First-principles data

compound	symmetry	theory	bulk elastic modulus [GPa]
ZrSi2	Cmcm	DFT-PBEsol	136
Cu2ZnSiO4	Pc	DFT (r2SCAN)	99
Ti₂In₂N	R-3m, No. 166	DFT-PBEsol	115
MnFe₁₄Ga	Pm-3m, No. 221	DFT (r2SCAN)	164
GdCuSb2	P4/nmm	r2SCAN+rVV10	77
Ta₃ZnN	Cmcm, No. 63	DFT (r2SCAN)	244
Sr₂AgCd	Amm2, No. 38	r2SCAN+rVV10	29
ZrSnSe₄	P2/m, No. 10	r2SCAN+rVV10	33